Calculated properties

The (10-10) surface of TiTaAuN [P63mc] was studied in r2SCAN meta-GGA, where its surface energy equals 1.74 J/m^2.
Within r2SCAN meta-GGA, the (021) facet of Pt11Ge6 [No. 21] is found to have a surface energy of 1.08 J/m^2.
Within r²SCAN+rVV10, Ti3MoTe3O2F16 [No. 1] is found to have a mean atomic volume of 15.9 A^3/atom.
Within r²SCAN+rVV10, CuAl3PN5 [C2221] is found to have a ρ_calc of 4.08 g/cm3, a decomposition energy (negative if stable) of 24 meV atom⁻¹ and an E_coh of 5.45 eV per atom.
A H interstitial defect in ordered Hg0.3Cd0.7F2 [No. 12] was studied in the study of a defect in HSE06 (with r²SCAN+rVV10's lattice and size correction), where its formation energy of interstitial H⁺ at the valence band maximum (HSE06, relative to H2 gas) equals -2.46 eV.
Within r2SCAN meta-GGA, La4Pt6O19 [No. 201] is found to have a maximum local magnetic moment of 0.13 Bohr magnetons, a Js of 0.06 T and a Fermi-level spin polarization magnitude of 98 %.
Within r2SCAN meta-GGA, the (331) facet of Ni2Pt7Zn7Ga2 [No. 65] (slab: large) is found to have an E_ads(H) from r2SCAN of -0.45 eV, an E_ads(S) from r2SCAN of -1.51 eV and an E_ads(H) − E_ads(S) (r2SCAN) of 1.06 eV.
Within HSE06 hybrid DFT, CsLu2CuTeSe3 [No. 63] is found to have a calculated smallest direct gap of 2.27 eV and a calculated band-gap energy (incl. SOC) of 1.83 eV.
Within r2SCAN meta-GGA, Mg7Cd5O12 [P-3m1] is found to have a modulus of rigidity of 84 GPa and a Young's modulus of 213 GPa.
The (21-1) facet of BiRuS [No. 14] was studied in r2SCAN meta-GGA, where its surface energy equals 1.05 J/m^2.
Within r²SCAN+rVV10, Ag2S [Cmcm] is found to have a magnetization M of 0.00 μ_B/atom.
Within r²SCAN+rVV10, Mg30SnTe32 [No. 215] is found to have a modulus of rigidity of 13 GPa and a Young's modulus of 34 GPa.
Within r2SCAN meta-GGA, GaTi4O3 [No. 8] is found to have a mean atomic volume of 11.8 A^3/atom.
Within r2SCAN meta-GGA, the (40-41) facet of Tl3Sc5O12 [No. 146] is found to have a surface energy of 0.93 J/m^2.
Cu2GeTeSe2 [Cc] was studied in HSE06 hybrid DFT, where its calculated electronic band gap equals 0.73 eV.
Within r2SCAN meta-GGA, the (021) facet of Sc2FeRu2Al [No. 63] is found to have a surface energy of 2.02 J/m^2.
Rb2HgCd2Te4 [No. 23] was studied in r²SCAN+rVV10, where its modulus of rigidity equals 8 GPa and its Young's modulus equals 20 GPa.
Mg2Zn [No. 72] was studied in r2SCAN meta-GGA, where its ρ_calc equals 3.27 g/cm3, its decomposition energy (negative if stable) equals 3 meV atom⁻¹, its E_coh equals 1.71 eV per atom and its N(EF) equals 0.36 per eV per atom.
wolframite-type manganese(II) tungstate was studied in r2SCAN meta-GGA, where its E_f equals -2.30 eV per atom. In experiments on it, the formation enthalpy is -1305 kJ/mol (monoclinic, 298 K).
The (101) facet of ordered CoGe0.5Si0.5 [No. 4] (non-spin-polarized) was studied in r2SCAN meta-GGA, where its surface energy equals 1.65 J/m^2.
Within r2SCAN meta-GGA, NaTi2W2N5 [R-3m] is found to have a mean atomic volume of 10.1 A^3/atom.
Zr4TlB7 [No. 187] was studied in r2SCAN meta-GGA, where its magnetization M equals 0.00 μ_B/atom.
The (100) facet of danburite (CaSi2B2O8) was studied in r2SCAN meta-GGA, where its ionisation energy equals 7.25 eV.
Within optB86b-vdW, lithium hexafluoroniobate [No. 148] is found to have a mean atomic volume of 12.2 A^3/atom.
Ba4Au3Ge20 [Pm-3n] was studied in r²SCAN+rVV10, where its degree of elongation of the equilibrium particle shape equals 1, its ECS flatness equals 1, its Wulff-averaged surface energy equals 0.88 J/m^2, its E_f of a 5 nm nanoparticle equals -0.218 eV per atom, its sphericity Ψ of the equilibrium particle shape equals 0.97 and its {100} Wulff area fraction equals 3 %.
Li2Mg5Ti3O5N3F2 [P4mm] was studied in r²SCAN+rVV10, where its E_f equals -2.74 eV per atom.
Li4Sn [No. 198] was studied in r²SCAN+rVV10, where its mean atomic volume equals 18.8 A^3/atom.
B3C17 [No. 148] was studied in r²SCAN, harmonic, where its lowest zone-centre optical mode frequency calculated with r2SCAN (negative if imaginary) equals 399 1/cm, its r2SCAN frequency of the highest-lying Γ phonon before the LO-TO correction equals 1348 1/cm, its DFT (r2SCAN) frequency of the lowest-lying period-doubling lattice mode (imaginary taken as negative) equals 238 1/cm, its max. imag. phonon freq. (r2SCAN, listed as negative, 0 if none) equals 0 1/cm, its highest phonon frequency calculated with r2SCAN equals 1357 1/cm and its average phonon frequency (r2SCAN) equals 901 1/cm.
Within r2SCAN meta-GGA, Hf2CAs2 [P-3m1] is found to have a mean atomic volume of 19.0 A^3/atom.
Within r²SCAN+rVV10, zinc titanium nitride [No. 156] is found to have a magnetization M of 0.00 μ_B/atom.
Mg5InGa6Al3Te20 [No. 5] was studied in r2SCAN meta-GGA, where its mean atomic volume equals 32.9 A^3/atom.
AuAlTe2 [No. 122] was studied in r²SCAN+rVV10, where its calculated smallest direct gap equals 0.77 eV.